First-principles data

We ran MACE-MPA-0 (machine-learned potential) on tetragonal UPd2Si2 (I4/mmm, #139) (+3.6% biaxial (001) strain at constant perpendicular cell length) and found that its elastic strain energy is 35.59 meV/atom and its mean biaxial stress (tension positive) is 8.455 GPa.
When triclinic CaGe2O5 (P-1, #2) ((001) plane strained biaxially by -0.75%) is calculated with DFT (PBEsol), the elastic strain energy is 1.080 meV/atom and the mean biaxial stress (tension positive) is -1.952 GPa.
We ran DFT (PBEsol) on orthorhombic Sr4Ag3Sn (Pmm2, #25) ((001) plane strained biaxially by +2%) (remark: doubtful) and found that its elastic strain energy is 3.771 meV/atom.
We ran PET-MAD-S 1.6 (machine-learned potential) on cubic Rh7Ag (Fm-3m, #225) ((001) plane strained biaxially by +2.4%) and found that its elastic strain energy is 15.26 meV/atom and its mean biaxial stress (tension positive) is 6.902 GPa.
We ran MACE-MPA-0 (machine-learned potential) on tetragonal Y6In3O2 (I4/mmm, #139) ((001) plane strained biaxially by +1.6%) and found that its elastic strain energy is 4.472 meV/atom and its mean biaxial stress (tension positive) is 1.773 GPa.
When CrMnPt6 (P4/mmm) (-1% biaxial strain in the (110) plane) is calculated with DFT (PBEsol) (remark: doubtful), the elastic strain energy is 4.007 meV/atom.
When Ga4P2AsSb (P3m1) (+3% biaxial strain in the (0001) plane, other dimensions held) is calculated with GFN1-xTB (tight binding), the elastic strain energy is 18.66 meV/atom and the mean biaxial stress (tension positive) is 3.805 GPa.
We ran DFT (PBEsol) on LuF3 (Pm-3m) (+1.2% uniaxial strain along [001]) and found that its elastic strain energy is 1.509 meV/atom and its stress along the uniaxial loading direction (positive for tension) is 2.556 GPa.
We ran r2SCAN meta-GGA on Sr4Li3AgTe4F4 (I-42m) (-1% uniaxial strain along [110]) and found that its elastic strain energy is 0.611 meV/atom and its stress along the uniaxial loading direction (positive for tension) is -0.782 GPa.
We ran r2SCAN meta-GGA on Nb2MoO8 (Cmm2) (-1.2% uniaxial strain along [010]) and found that its elastic strain energy is 1.977 meV/atom and its stress along the uniaxial loading direction (positive for tension) is -3.600 GPa.
We ran PET-OMat-S (machine-learned potential) on bcc iron (Im-3m, #229) (-2.4% strain along [111], no Poisson relaxation) and found that its elastic strain energy is 5.663 meV/atom and its stress along the uniaxial loading direction (positive for tension) is -6.901 GPa.
When Mg2HfGeO6 (R3) (+1.2% uniaxial strain along [0001]) is calculated with PET-MAD-S 1.6+D3(BJ) (machine-learned potential), the elastic strain energy is 1.150 meV/atom and the stress along the uniaxial loading direction (positive for tension) is 2.850 GPa.